{"compound": "B_i in amorphous Zr41Si11N48", "system": "relaxed from the largest voids, mean over sites", "method": "PBEsol on r2SCAN geometries", "remark": "not checked against measurements; a learned potential made the glass", "dissolution energy relative to bulk B [eV]": 0.33}
{"compound": "reaction [Bi(C2H7O7P2)(H2O)7]²⁺ ⇌ [Bi(C2H6O7P2)(H2O)6]⁺ + H2O + H⁺ in aqueous solution", "system": "ligand, in any protonation state: 1-hydroxyethane-1,1-diphosphonate", "method": "ωB97M-V/SMD//B3LYP-D4 with 12 explicit outer waters", "remark": "this method missed its lab check; the method's mean absolute error on like measurements is 1.6 log units", "−log K_a at 25 °C": -3.3, "standard reaction Gibbs energy at 25 °C [kJ mol⁻¹]": -19.0}